rhombohedral MoNbS10Ta3 (space group R3m), neutral V_S (site 6 of 10), pure-element reservoirs, 45-atom supercell; DFT (r2SCAN) (remark: doubtful: it includes the strain energy of another functional's geometry); E_form 2.67 eV
Sc2PbZrO6 (space group R3), neutral Sc vacancy (site 2 of 2), 70-atom cell, from the pure elements; SevenNet-l3i5 (machine-learned potential) (remark: doubtful); E_form 8.23 eV
trigonal Be2SSe5Zn4 (space group P3m1), neutral V_S, pure-element reservoirs, 48-atom supercell; DFT-PBEsol; E_form 3.99 eV
monoclinic OTi2Zn (space group P2_1/m), neutral N_i, pure-element reservoirs, 32-atom supercell; PET-OMAD-S (machine-learned potential); E_form -1.90 eV